{"formula": "perovskite CaTiO3 with 6 Nd for Ca and 6 Al for Ti in 8 formula units", "case": "one quasi-random cell, stress-free, space group Pm, pseudocubic axes a ≤ b ≤ c", "xc": "PBEsol", "remark": "the same calculation in r2SCAN+rVV10 missed its lab check", "wavenumber of the soft transverse optical phonon polarised along a [1/cm]": 186, "frequency of the soft mode polarized along b [1/cm]": 169, "soft-mode frequency along the c axis [1/cm]": 169, "fraction of the a-axis ionic permittivity due to the soft mode": 0.73, "relative contribution of the soft mode to the lattice dielectric constant along b": 0.11, "soft-mode dielectric strength normalised to the sum over all polar phonons (E ∥ c)": 0.11}
{"formula": "a-InGaZnO (In:Ga:Zn = 3:2:1)", "case": "Ga atom (bonded to 4 O; 3.47 Å from the defect) at an O vacancy (charge 0; the missing O was bonded to 3 In; nearest metals In at 1.7 Å, In at 2.0 Å, In at 2.3 Å, Ga at 3.0 Å and Ga at 3.5 Å)", "xc": "r2SCAN", "remark": "not checked against measurements; a learned potential made the glass; with the core hole its sign may differ", "initial-state Ga 1s core-level binding energy shift relative to the Ga average in the defect-free film [eV]": -0.20, "initial-state Ga 1s core-level binding energy shift relative to the same atom in the defect-free structure [eV]": 0.07}
{"formula": "monolayer boron phosphide on a polar monolayer of α-In2Se3-type Ga2Se3", "case": "2×2 on √3×√3 cells, rotated by 30°, the polar layer strained to fit, as the polar layer's dipole switches from away from boron phosphide to toward it", "xc": "optB86b-vdW", "remark": "not checked against measurements; sensitive to the choice of valence shells", "energy change per unit area [meV/Å^2]": 0.85}
{"formula": "a-InGaZnO (In:Ga:Zn = 10:1:1)", "case": "O atom (neighbours In at 2.15 Å (which has 5 O), In at 2.23 Å (5 O), In at 2.29 Å (6 O), In at 2.33 Å (5 O)), sample 6, generated by quenching, no defect introduced", "xc": "HSE06 ΔSCF on r²SCAN geometries", "remark": "not checked against measurements; a learned potential made the glass", "O 1s BE shift vs. mean O BE of the defect-free film [eV]": 0.13}
{"formula": "a-Ta2O5 with OH coverage of 4.7 nm⁻²", "case": "C atom (in C8H20N2OTa; bonded to 3 H and C; C-C 1.52 Å) of the adsorbed product of the step O-Ta(NtBu)(NEt2)2* + H2O → O-Ta(NtBu)(NEt2)(OH)* + HNEt2 (earlier: Ta(NtBu)(NEt2)3 binds at O-H and loses NEt2 as HNEt2), coverage = 0.79/nm2", "xc": "PBEsol ΔSCF on r²SCAN+rVV10 geometries", "remark": "not checked against measurements; one small patch, and a learned potential made the glass; the surface is metastable, as it has a lower form; the product may have lower forms", "core-level C 1s binding-energy shift (relative to C bonded to 3 H and C in gaseous Ta(NtBu)(NEt2)3, C-C 1.53 Å) [eV]": -0.06}
{"formula": "amorphous In-Zn-O with In:Zn = 1:2", "case": "O atom (bonded to 2 In and 2 Zn; to 2 In and 3 Zn without the defect; 2.87 Å from the defect) at an O vacancy holding two H (charge +2; as one H on metal and a hydroxyl; the missing O was bonded to 2 In and 2 Zn; nearest metals In at 2.1 Å, Zn at 2.1 Å, Zn at 2.4 Å, In at 2.8 Å and Zn at 3.0 Å)", "xc": "r2SCAN", "remark": "such values missed their lab check; a learned potential made the glass", "¹⁷O quadrupolar coupling constant C_Q [MHz]": 1.90, "asymmetry ηQ of the quadrupole coupling tensor": 0.67}
{"formula": "Al3Zr", "sg": "I4/mmm", "case": "vacancy–fluorine complex (Vac(Zr)–F(i)), Strukturbericht D0_23", "xc": "RPBE", "remark": "not checked against measurements", "E_f − E_f,min for F sites, Al-rich limit bounded by zero native defect formation energy [eV]": 0.00, "E_f − E_f,min for F sites, Zr-rich limit bounded by zero native defect formation energy [eV]": 1.14, "relative formation energy of F (most stable site = 0) at chemical potentials midway between the two limits [eV]": 0.00}
{"formula": "Y-substituted Pbca ZrO2 (antipolar orthorhombic), Y/(all cations) = 12.5%, compensating O vacancy site fraction = 3.12%", "case": "in-plane lattice fixed to the polar phase's (001) plane at +2% biaxial strain, most stable orientation of this phase, one Zr28Y4O62 special quasirandom structure", "xc": "LDA", "remark": "not checked against measurements; a more distorted form of the stress-free polar phase is lower", "ΔE vs. polar Pca21 film [meV per formula unit]": -30.2}
{"formula": "wurtzite ZnO", "case": "vacancy–gallium complex (Vac(O)–Ga(Zn)), total magnetic moment 0 μB for q = +3 and 1 μB for q = +2, metastable configuration at q = +3", "xc": "r2SCAN", "remark": "one charge is never the lowest (negative U); the pair isn't bound at some charges", "ΔQ (+3/+2) [amu^½ Å]": 6.02, "maximum atomic displacement between charge states +3 and +2 [Å]": 0.56}
{"formula": "HCOOH on fluorinated anatase TiO2(101) (5.2 terminal and 5.2 bridging F per nm²)", "case": "molecular adsorption, coverage 0.86 nm⁻²", "xc": "r²SCAN+rVV10", "shortest adsorbate–surface O–Ti distance [Å]": 2.19, "d_min(H···F) for O-H···F hydrogen bonds donated by the adsorbate [Å]": 1.78, "maximum change in C–O bond length upon adsorption [Å]": -0.047, "maximum change in O–H bond length upon adsorption [Å]": 0.016, "maximum change in C–H bond length upon adsorption [Å]": -0.006}
{"formula": "stepped silicon (001)-(2×1) surface, rebonded SB edge structure, all other surface sites capped by H", "case": "reaction CH3* + H* → CH4(g) (recombinative desorption) at the two atoms of the upper terrace's last dimer (Si-CH3 and Si-H), 4.73 nm² slab cell", "xc": "transition-state theory on r²SCAN+rVV10", "remark": "this method missed its lab check on barriers; a bare dimer is flat rather than buckled in some state", "lg(k/s⁻¹) at 400 °C": -7.5, "lg(k/s⁻¹) at 600 °C": -2.7, "lg(k/s⁻¹) at 800 °C": 0.3, "lg(k/s⁻¹) at 1000 °C": 2.4}
{"formula": "amorphous In-Ga-O with In:Ga = 1:5", "case": "O atom (bonded to 2 In and 1 Ga; to 1 In and 2 Ga without the defect; 3.24 Å from the defect) at an O vacancy with two H 3.9 and 4.1 Å away (charge 0; as two H on metals; the missing O was bonded to 3 Ga; the metals nearest to the vacant site are Ga at 2.1 Å, Ga at 2.1 Å, Ga at 2.8 Å, Ga at 2.9 Å and Ga at 2.9 Å)", "xc": "LAK on r²SCAN geometries", "remark": "such values missed their lab check; a learned potential made the glass; includes a lasting rearrangement of the glass", "¹⁷O quadrupolar coupling constant C_Q [MHz]": 4.58}
{"formula": "gas-phase abstraction Pt(CH3)2(cod) + Br → Pt(cyclo[CH2CH2CHCHCH2CHCHCH])(CH3)2 + HBr", "case": "cod: 1,5-cyclooctadiene", "xc": "transition-state theory with Eckart tunneling on PW6B95-D3(BJ)//ωB97X-D3(BJ)", "remark": "not checked against measurements", "log10 of the high-pressure-limit rate constant (cm³ molecule⁻¹ s⁻¹) at 100 °C": -10.4, "log10 of the high-pressure-limit rate constant (cm³ molecule⁻¹ s⁻¹) at 200 °C": -10.7, "log10 of the high-pressure-limit rate constant (cm³ molecule⁻¹ s⁻¹) at 300 °C": -10.8, "log10 of the high-pressure-limit rate constant (cm³ molecule⁻¹ s⁻¹) at 400 °C": -10.9}
{"formula": "surface reaction RuOF4_ads → RuOF3_ads + F_ads on Ru(0001) with 11.8 × 10¹⁴ cm⁻² of preadsorbed H", "case": "simulation cell of 1.02 nm² in the surface plane", "xc": "r²SCAN+rVV10//rev-vdW-DF2", "remark": "the same calculation in rev-vdW-DF2 missed its lab check on clean surfaces' barriers", "Ea from the adsorbed reactant [eV]": 0.05, "transition-state energy referenced to the vapor-phase reactant [eV]": -3.61, "transition-state destabilization relative to the clean surface, both energies referenced to the gas (positive = less stable) [eV]": 1.48}
{"formula": "quartz (SiO2)", "sg": "P3_221", "case": "hafnium–fluorine complex (Hf(Si)–F(O)), total magnetic moment 0 μB for q = +1 and 1 μB for q = 0, metastable configuration at q = +1", "xc": "DD-r²SCAN", "remark": "it has rearranged away from the named sites; one charge is never the lowest (negative U)", "trap level Et − Ev (+/0) [eV]": 7.32, "trap depth Ec − Et (+/0) [eV]": 3.26}
{"formula": "Te-substituted GaP (F-43m, 3.12% Te occupancy on the P site, 7.7×10²⁰ cm⁻³)", "case": "periodic dopants in charge state q = 0, undoped lattice parameters from r2SCAN, w/o SOC", "xc": "r2SCAN", "remark": "not checked against measurements", "rigid-band EF − E_CBM of the pure host at equal electron concentration [eV]": 0.215, "Fermi-level density of states N(EF) for the same number of electrons in rigid host bands [per eV per cm³]": 6.6e+21}